First-principles data

With DFT-PBEsol, we obtain for Mg$_3$PdZn [C2/m, no. 12] a lowest optical phonon at the zone centre (negative if imaginary) of 40.15 cm⁻¹.

With PET-OMat-S (machine-learned potential), we obtain for Y$_4$RhNi [C2/c, no. 15] a lowest optical phonon at the zone centre (negative if imaginary) of 30.50 cm⁻¹.

With PET-OMat-S (machine-learned potential), we obtain for Au$_6$AgSn$_8$ [R$\bar{3}$, no. 148] a lowest optical phonon at the zone centre (negative if imaginary) of 25.83 cm⁻¹.

Calculations on In$_6$AsSb$_5$ [Amm2, no. 38] with MACE-MPA-0 (machine-learned potential) (remark: doubtful: it relaxed to a cell whose proportions differ from the given one's by over 8%) yield a lowest optical phonon at the zone centre (negative if imaginary) of 14.27 cm⁻¹.

With MACE-MPA-0 (machine-learned potential), we obtain for Th$_2$NSbO [I$\bar{4}$m2, no. 119] a lowest optical phonon at the zone centre (negative if imaginary) of 82.98 cm⁻¹.

Calculations on CaCu$_2$P$_2$ [P4/nmm, no. 129] with MACE-MPA-0 (machine-learned potential) yield a lowest optical phonon at the zone centre (negative if imaginary) of 52.86 cm⁻¹.

Calculations on Mn$_6$Co$_5$Pt [Immm, no. 71] with DFT-PBEsol yield a lowest optical phonon at the zone centre (negative if imaginary) of 115.5 cm⁻¹.

With MACE-MPA-0 (machine-learned potential), we obtain for Ni$_2$VP$_3$ [Pmc2$_1$, no. 26] a lowest optical phonon at the zone centre (negative if imaginary) of 82.28 cm⁻¹.

Calculations on SrLa$_4$Se$_5$ [I4/mmm, no. 139] with DFT-PBEsol yield a lowest optical phonon at the zone centre (negative if imaginary) of 35.34 cm⁻¹.

Calculations on Li$_2$BaGeO$_4$ [I$\bar{4}$2m, no. 121] with rigid-ion Morse (force field) yield a lowest optical phonon at the zone centre (negative if imaginary) of 130.4 cm⁻¹.

With MACE-MPA-0 (machine-learned potential), we obtain for Ba$_2$Pt$_6$AlP [R$\bar{3}$m, no. 166] a lowest optical phonon at the zone centre (negative if imaginary) of 43.71 cm⁻¹.

With PET-OMat-S (machine-learned potential), we obtain for YScCu [I4mm, no. 107] a lowest optical phonon at the zone centre (negative if imaginary) of 111.1 cm⁻¹.

With DFT-PBEsol, we obtain for CoNi$_2$Cu [R$\bar{3}$m, no. 166] a lowest optical phonon at the zone centre (negative if imaginary) of 102.5 cm⁻¹.

Calculations on Ga$_2$SbS$_4$ [I4/m, no. 87] with MACE-MPA-0 (machine-learned potential) yield a lowest optical phonon at the zone centre (negative if imaginary) of -33.64 cm⁻¹.

Calculations on Cs3K2RbSb2 [P3m1, No. 156] with PET-MAD-S 1.6+D3(BJ) (machine-learned potential) yield a lowest optical phonon at the zone centre (negative if imaginary) of 32.63 cm⁻¹.

With PET-OMat-S (machine-learned potential), we obtain for Y$_2$SbTe [R$\bar{3}$m, no. 166] a lowest optical phonon at the zone centre (negative if imaginary) of 109.9 cm⁻¹.

Calculations on BaAu3Si [R3m] with PET-OMAD-S (machine-learned potential) yield a lowest optical phonon at the zone centre (negative if imaginary) of 30.54 cm⁻¹.

With DFT-PBEsol, we obtain for BaRhPtIn$_2$ [P4/nmm, no. 129] a lowest optical phonon at the zone centre (negative if imaginary) of 33.99 cm⁻¹.

With DFT (r2SCAN), we obtain for FeCoGaSi [F$\bar{4}$3m, no. 216] a lowest optical phonon at the zone centre (negative if imaginary) of 251.1 cm⁻¹.

Calculations on Mg2La3Pt2AuIn [Amm2] with MACE-MPA-0 (machine-learned potential) yield a lowest optical phonon at the zone centre (negative if imaginary) of 57.36 cm⁻¹.

Calculations on Ag$_2$GeTe$_3$ [Imm2, no. 44] with DFT-PBEsol yield a lowest optical phonon at the zone centre (negative if imaginary) of 25.20 cm⁻¹.

With PET-OMat-S (machine-learned potential), we obtain for In$_3$B$_2$PAs$_4$ [Imm2, no. 44] a lowest optical phonon at the zone centre (negative if imaginary) of 29.54 cm⁻¹.

Calculations on Ti$_3$Ir [Immm, no. 71] with DFT-PBEsol yield a lowest optical phonon at the zone centre (negative if imaginary) of 148.2 cm⁻¹.

With EAM (force field), we obtain for Co$_2$NiAg [I4/mmm, no. 139] a lowest optical phonon at the zone centre (negative if imaginary) of 138.7 cm⁻¹.